{"formula": "ordered Al0.5Ga0.5F3", "sg": "P4/mmm", "xc": "PET-MAD-S 1.6 (machine-learned potential)", "excess enthalpy over a mechanical mixture of Pm-3m AlF3 and Pm-3m GaF3 [meV per atom]": 8.211}